At the PBEsol (partly with r2SCAN force constants) + T-matrix and Boltzmann transport level, Ga on Si's site in 3C-SiC (space group F-43m) (charge -1, no free-carrier scattering, 1e20 defects/cm³, 300 K, relaxation-time approximation) (remark: the same calculation in r2SCAN missed its lab check on dopants that give free carriers; the defect's scattering is probably a little low; may not be converged in the phonon mesh) shows a vibrational frequency below which modes carry 50% of the phonon heat flux of 2.9 THz and a mean free path below which phonons carry 50% of the heat of 870 nm.